Simulation summary

Calculations on Mo_i in m-HfO2 (charge +1, spin 1/2, about C1 symmetry, nucleus: O with 1 Mo at 2.10 Å and 3 Hf at 2.10 to 2.18 Å, 2.1 Å from the atom with the most spin) with hybrid DFT (HSE06) yield an isotropic ¹⁷O hyperfine constant A_iso of 0.13 MHz, a ¹⁷O anisotropic HFCC A_aniso (A∥ = A_iso + 2A_aniso) of -2.97 MHz, a nuclear quadrupole coupling constant of ¹⁷O of -2.04 MHz, a nuclear quadrupole coupling asymmetry η of 0.76, a local spin population from Voronoi analysis of 0.023 electrons and a p-projected spin magnetization within the atom's PAW sphere of 0.005 electrons.